{"compound": "C2H5 adsorbed on Ni/Si-terminated NiSi(111)", "method": "rev-vdW-DF2", "net adsorbate charge (Bader partitioning of the electron density) [e]": -0.61, "ΔΦ upon adsorption (1 adsorbate per 1.16 nm²) [eV]": -0.26, "top harmonic vibrational frequency of the adsorbed species [cm^-1]": 2991}
{"compound": "amorphous Al2O3 with 7.2 OH per nm²", "system": "surface O atom (bonded to 3 Al; 2.8 Å below the surface's top heavy atom; O-Al 1.74 to 1.84 Å; one of 3 alike)", "method": "PBEsol ΔSCF on r2SCAN+rVV10 geometries", "remark": "one small patch, and a learned potential made the glass; the surface is metastable, as it has a lower form", "O 1s XPS binding energy on the vacuum scale with single-line experimental calibration [eV]": 536.01, "ΔBE(O 1s) vs. the substrate peak [eV]": -0.03}
{"compound": "aluminum interstitial in amorphous Nb2O5", "system": "Fermi level in the centre of the gap", "method": "r2SCAN+rVV10 on r2SCAN geometries", "remark": "not checked against measurements; a learned potential made the glass", "energetically favored charge state [e]": 3}
{"compound": "Mo(110) (clean surface)", "system": "tricarbonyl(trimethylenemethane)ruthenium adsorbed on a full inhibitor layer of bis(dimethylamino)dimethylsilane (bound by SiMe2(NMe2)2 → SiC6H17N2* + ½ H2; 2.0 per nm²), less one molecule per cell,, 1.54 nm² supercell", "method": "optB88-vdW//r2SCAN+rVV10", "remark": "not checked against measurements; the adsorbed molecule has taken so much charge that it has all but reacted; the inhibitors move aside, over an unknown barrier", "ΔE_ads for the molecularly adsorbed state (negative = stable) [eV]": -4.65}